Ir2USi2 in P4/nmm, tetragonal by r²SCAN → calculated density 13.45 g/cc, energy relative to competing phases 16 meV per atom, energy of cohesion 6.77 eV atom⁻¹, N(EF) 0.64 per eV per atom
TaVO10P2 in P4/n, tetragonal, no spin by r²SCAN → calculated density 4.68 g/cc, energy of cohesion 6.00 eV atom⁻¹
ZnPb2F6 in Cmce, orthorhombic, element: F, temperature: 800, vacancies: 0 by PET-MAD corrected by r2SCAN, by classical dynamics → Arrhenius barrier E_act for F diffusion in the ideal crystal, by MD with a DFT-corrected force field 2.10 eV
HfO2: polar orthorhombic HfO2 with 1 La, 1 O, 1 Y and 2 H added, and 2 Hf removed, in charge state −2, structure 9e12b0 by our DFT code (PBEsol) → energy difference ΔE with respect to the starting configuration -2.02 eV
half-Heusler YAuSn in F-43m by r2SCAN+rVV10 → bulk elastic modulus 93 GPa
La2Ru in I4/mcm by GGA-PBE → mean atomic volume 27.9 Å³/atom
(0001) Cu4NaSb2 surface in R-3m, rhombohedral by r²SCAN → electron work function 2.00 eV
BaLaAu2 in Fm-3m, (110) surface by GGA-PBE → electron work function 2.56 eV
GaSe, doped with 10^18.1 cm⁻³ Zn and 10^20.7 cm⁻³ Te, grown at 900 °C with anion share 1 by our DFT code (r2SCAN) → log₁₀ of the free-hole density nh in cm⁻³ 17.36, log10(compensating charge concentration [cm^-3]) 14.37, supersaturation Δμ -0.0845 eV
GaP doped to 10^17 cm⁻³ with beryllium, grown at 720 °C in 10^−1 bar of hydrogen with the anion chemical potential a fraction 0.5 of the way from the anion-poor to the anion-rich limit, and subsequently annealed at 550 °C by VASP (PBEsol with hybrid band edges) → log₁₀ of the free-hole density nh in cm⁻³ 16.98, log10(compensating charge concentration [cm^-3]) 13.1, supersaturation Δμ -0.712 eV
BeTbCl5 in C2/c, monoclinic by r2SCAN+rVV10 → calculated density 3.03 g/cc, energy relative to competing phases 63 meV per atom
AlRh2Mg2 in P4/mmm, tetragonal by r²SCAN → calculated density 6.08 g/cc, energy relative to competing phases 16 meV per atom, energy of cohesion 4.31 eV atom⁻¹, N(EF) 0.19 per eV per atom